DFT results

HSE06-D3(BJ)//r2SCAN+rVV10 gives the reaction [C4H9S]* + Hf(NEtMe)4 → NEtMe* + [C4H9S]Hf(NEtMe)3 (Hf(NEtMe)4 = tetrakis(ethylmethylamido)hafnium) at a full inhibitor layer of butanethiol (bound by BuSH + OH* → C4H9S* + H2O; 3.3 per nm²) on amorphous HfO2 with 6.7 OH per nm² (1.19 nm² cell) (remark: not checked against measurements; from a constrained structure, not a true saddle; one patch of a glass that a learned potential made) a TS energy relative to separated reactants of 0.26 eV and an E_TS − E_IS, with the adsorbed state as initial state (IS) of 1.16 eV.
optB88-vdW//r2SCAN+rVV10 predicts that the reaction O-H* + TiCl4 → O-TiCl3* + HCl at a full inhibitor layer of bis(dimethylamino)dimethylsilane (bound by SiMe2(NMe2)2 + H* → SiC4H12N* + C2H7N; 2.1 per nm²) on amorphous SiO2 film surface with an areal OH density of 4.1/nm² (1.45 nm² supercell) (remark: not checked against measurements; one patch of a glass that a learned potential made; the slab has a lower form) has a TS energy relative to separated reactants of -0.10 eV, an E_TS − E_IS, with the adsorbed state as initial state (IS) of 0.54 eV, a reaction energy from the separated reactants to the adsorbed products of -0.33 eV and an overall energy change of reaction from isolated reactants to isolated products of -0.19 eV.
optB88-vdW//r2SCAN+rVV10 predicts that the reaction [C2H3O2]* + Hf(NO3)4 → NO3* + [C2H3O2]Hf(NO3)3 at a full inhibitor layer of acetic acid (bound by AcOH + NH2* → C2H3O2* + NH3; 4.3 per nm²) on amorphous Si3N4 with 4.3 NH2 and 4.3 NH per nm² (1.16 nm² cell) (remark: not checked against measurements; from a constrained structure, not a true saddle; its edge-sharing tetrahedra may be unusually reactive; one patch of a glass that a learned potential made; the slab has a lower form) has a TS energy relative to separated reactants of 1.25 eV and an E_TS − E_IS, with the adsorbed state as initial state (IS) of 2.66 eV.
r2SCAN+rVV10 gives the reaction [C2H5O]* + HfCp(NMe2)3 → NMe2* + [C2H5O]Hf(C5H5)(NMe2)2 (HfCp(NMe2)3 = (cyclopentadienyl)tris(dimethylamido)hafnium) at a full inhibitor layer of ethanol (bound by EtOH → C2H5O* + ½ H2; 6.7 per nm²) on W (110), bare (1.48 nm² supercell) (remark: not checked against measurements; an inhibitor lifts off the surface, over an unknown barrier; from a constrained structure, not a true saddle) a TS energy relative to separated reactants of 3.91 eV and an E_TS − E_IS, with the adsorbed state as initial state (IS) of 4.68 eV.
rev-vdW-DF2//r2SCAN+rVV10 gives the reaction CoCp2 → Co(C5H5)* + C5H5* (CoCp2 = bis(cyclopentadienyl)cobalt) at a full inhibitor layer of butanethiol (bound by BuSH → C4H9S* + ½ H2; 6.1 per nm²), less one molecule per cell, on bare Cu(111) (1.48 nm² cell) (remark: not checked against measurements; a surface atom is drawn up, over an unknown barrier; from a constrained structure, not a true saddle) a TS energy relative to separated reactants of 3.60 eV, an E_TS − E_IS, with the adsorbed state as initial state (IS) of 4.00 eV and a ΔE_TS = E_TS(with inhibitor) − E_TS(without inhibitor), best site on each surface of 2.86 eV.
rev-vdW-DF2//r2SCAN+rVV10 gives the reaction Mo(cht)(CO)3 → Mo(cht)(CO)2* + CO* (Mo(cht)(CO)3 = tricarbonyl(cycloheptatriene)molybdenum) on bare C54 TiSi2(001) surface (1.57 nm² supercell) (remark: r2SCAN+rVV10 missed its lab check on barriers; a structure isn't fully relaxed; its electronic state is in doubt; other bonds change too; the slab has a lower form) a TS energy relative to separated reactants of -2.71 eV.
PBE0-D3(BJ) on r2SCAN+rVV10 geometries predicts that the reaction Si-Si + H2O → Si-OH + H-Si of one molecule with one Si-Si bond in silicon-rich hydrogenated amorphous silicon nitride (SiN:H) with 13% H (modelled as Si52N56H16) (at one 2.58 Å bond picked as typical, with the attacked Si bonded to 3 N and 1 Si, and the leaving Si to 3 N and 1 Si at angles of 100°, 117° and 123° to the bond) (remark: barely checked against measurements; the glass is a bond-switching model; other bonds change too; probably about 0.2 eV too low, to judge by coupled cluster on molecules; the highest of 2 saddles) has a TS energy (relative to the isolated molecule and bare glass) of 1.71 eV and a ΔE‡ relative to the molecule's lowest minimum beside the bond of 1.58 eV.
ωB97M-V//r2SCAN+rVV10 predicts that the reaction [C4H12NSi]* + Mo(MeCp)(CO)2(NO) → [C4H12NSi]Mo(MeCp)(CO)(NO)* + CO (Mo(MeCp)(CO)2(NO) = dicarbonyl(methylcyclopentadienyl)(nitrosyl)molybdenum) at a full inhibitor layer of bis(dimethylamino)dimethylsilane (bound by SiMe2(NMe2)2 + H* → SiC4H12N* + C2H7N; 1.8 per nm²), less one molecule per cell, on amorphous Al2O3 film surface with an areal OH density of 7.2/nm² (1.11 nm² supercell) (remark: not checked against measurements; an unconfirmed saddle; one patch of a glass that a learned potential made; the slab has a lower form) has a TS energy relative to separated reactants of 0.91 eV and an E_TS − E_IS, with the adsorbed state as initial state (IS) of 2.16 eV.
r2SCAN+rVV10 gives the reaction O-H* + MoOF4 → O-MoOF3* + HF on O-terminated TiN(111) with 1 ML O on the sites of the next N layer and H on 1/3 of the O atoms (0.93 nm² supercell) (remark: this method missed its lab check on barriers) a TS energy relative to separated reactants of -1.35 eV.
r2SCAN+rVV10 gives the reaction Ru(EtCp)2 → C14H17Ru* + H* (by C-H scission; Ru(EtCp)2 = bis(ethylcyclopentadienyl)ruthenium) at a full inhibitor layer of isopropanol (bound by iPrOH → C3H7O* + ½ H2; 3.8 per nm²), less one molecule per cell, on Ru (0001), bare (1.57 nm² supercell) (remark: not checked against measurements; a lower path may exist; the inhibitors move aside, over an unknown barrier; the top may be a constrained point on the way into the layer) a TS energy relative to separated reactants of 0.58 eV, an E_TS − E_IS, with the adsorbed state as initial state (IS) of 1.49 eV and a ΔE_TS = E_TS(with inhibitor) − E_TS(without inhibitor), best site on each surface of 2.87 eV.
optB88-vdW//r2SCAN+rVV10 predicts that the reaction [C5H7O2]* + MoCl5 → Cl* + [C5H7O2]MoCl4* at a full inhibitor layer of acetylacetone (enol) (bound by Hacac → C5H7O2* + ½ H2; 2.7 per nm²) on Co (0001), bare (1.47 nm² supercell) (remark: not checked against measurements; from a constrained structure, not a true saddle; the top may be a constrained point on the way into the layer) has a TS energy relative to separated reactants of 0.37 eV.
optB88-vdW//r2SCAN+rVV10 predicts that the reaction O-[C6H11]* + Ru(EtCp)2 → O-Ru(EtCp)* + [C6H11]EtCp* (Ru(EtCp)2 = bis(ethylcyclopentadienyl)ruthenium) at a full inhibitor layer of 3-hexyne (bound by hexyne + H* → C6H11*; 3.0 per nm²) on hydroxylated m-ZrO2(-111) with 4.5 × 10¹⁴ bridging OH/cm² (1.33 nm² supercell) (remark: not checked against measurements; from a constrained structure, not a true saddle) has a TS energy relative to separated reactants of 7.06 eV and an E_TS − E_IS, with the adsorbed state as initial state (IS) of 7.97 eV.
r2SCAN on r2SCAN+rVV10 geometries gives the reaction Si-CH3 + HCl → Si-Cl + CH4 of one molecule with one Si-CH3 bond in hydrogenated a-SiC containing 42 atom % H (Si40C44H60 supercell) (at one 1.89 Å bond picked for a low product, with the attacked Si bonded to 4 C, and the leaving C to 3 H and 1 Si at angles of 104°, 109° and 122° to the bond) (remark: barely checked against measurements; the glass is a bond-switching model; probably about 0.2 eV too low, to judge by coupled cluster on molecules; the highest of 2 saddles) a TS energy (relative to the isolated molecule and bare glass) of 1.60 eV and a ΔE‡ relative to the molecule's lowest minimum beside the bond of 1.66 eV.
r2SCAN+rVV10 predicts that the reaction Si-H + HCl → Si-Cl + H2 of one molecule with one Si-H bond in a-SiCN:H with 39 at.% H (modeled as Si36N22C28H54) (for a representative 1.5 Å bond between the Si under attack (bound to 1 H, 1 N, 2 C) and the leaving-group H (bound to 1 Si)) (remark: barely checked against measurements; the glass is a bond-switching model; probably about 0.2 eV too low, to judge by coupled cluster on molecules) has a TS energy (relative to the isolated molecule and bare glass) of 0.96 eV and a ΔE‡ relative to the molecule's lowest minimum beside the bond of 1.41 eV.
rev-vdW-DF2 on r2SCAN+rVV10 geometries gives the reaction Si-CH3 + HCl → Si-Cl + CH4 of one molecule with one Si-CH3 bond in porous organosilicate glass (SiCOH) with a CH3:Si ratio of 2:3 (Si27C18O45H54 model) (at one 1.84 Å bond picked for a low transition state, with the attacked Si bonded to O at 1.62, O at 1.62, O at 1.63 and C at 1.84 Å, and the leaving C to 3 H and 1 Si at angles of 111°, 111° and 112° to the bond) (remark: barely checked against measurements; the glass is a bond-switching model; probably about 0.2 eV too low, to judge by coupled cluster on molecules) a TS energy (relative to the isolated molecule and bare glass) of 1.46 eV and a ΔE‡ relative to the molecule's lowest minimum beside the bond of 1.85 eV.
r2SCAN on r2SCAN+rVV10 geometries gives the reaction Si-H + CH3OH → Si-OCH3 + H2 of one molecule with one Si-H bond in Si44N62H26 model of a-SiN:H with 20% hydrogen content (lowest value found among bonds of this type) (remark: barely checked against measurements; the glass is a bond-switching model; probably about 0.2 eV too low, to judge by coupled cluster on molecules) a TS energy (relative to the isolated molecule and bare glass) of 1.06 eV.
r2SCAN+rVV10 predicts that the reaction MoCp2H2 → MoH(C5H5)2* + H* (MoCp2H2 = bis(cyclopentadienyl)dihydridomolybdenum) at a full inhibitor layer of bis(dimethylamino)dimethylsilane (bound by SiMe2(NMe2)2 → SiC6H17N2* + ½ H2; 2.0 per nm²), less one molecule per cell, on Mo (110), bare (1.54 nm² supercell) (remark: not checked against measurements) has a TS energy relative to separated reactants of -2.01 eV, an E_TS − E_IS, with the adsorbed state as initial state (IS) of 0.18 eV, a ΔE_TS = E_TS(with inhibitor) − E_TS(without inhibitor), best site on each surface of 1.26 eV and a reaction energy from the separated reactants to the adsorbed products of -2.75 eV.
r2SCAN+rVV10 predicts that the reaction Si-O + HF → Si-F + H-O of one molecule with one Si-O bond in BSG (Si30B8O72, B:Si = 4:15) (single reaction site picked for a low TS: breaking bond 1.63 Å, first shell of attacked Si 4 O, first shell of leaving O 2 Si, angle at leaving atom 133°) (remark: barely checked against measurements; the glass is a bond-switching model; probably about 0.2 eV too low, to judge by coupled cluster on molecules) has a TS energy (relative to the isolated molecule and bare glass) of 0.54 eV and a ΔE‡ relative to the molecule's lowest minimum beside the bond of 1.10 eV.
r2SCAN+rVV10 gives the reaction Si-O + HBr → Si-Br + H-O of one molecule with one Si-O bond in Si32P4O74 supercell representing PSG with Si/P = 8 (single reaction site picked for a low TS: breaking bond 1.63 Å, first shell of attacked Si 4 O, first shell of leaving O 2 Si, angle at leaving atom 127°) (remark: barely checked against measurements; the glass is a bond-switching model; probably about 0.2 eV too low, to judge by coupled cluster on molecules) a TS energy (relative to the isolated molecule and bare glass) of 0.54 eV and a ΔE‡ relative to the molecule's lowest minimum beside the bond of 0.87 eV.
rev-vdW-DF2 on r2SCAN+rVV10 geometries gives the reaction Si-O + H2 → Si-H + H-O of one molecule with one Si-O bond in Si36F8O68 model of FSG (SiOF) containing 7 atom % F (representative scissile bond of 1.62 Å, attacked Si center 4-fold coordinated by O, departing O 2-fold by Si with a bond angle of 150°) (remark: barely checked against measurements; the glass is a bond-switching model; probably about 0.2 eV too low, to judge by coupled cluster on molecules) a TS energy (relative to the isolated molecule and bare glass) of 2.59 eV and a ΔE‡ relative to the molecule's lowest minimum beside the bond of 2.73 eV.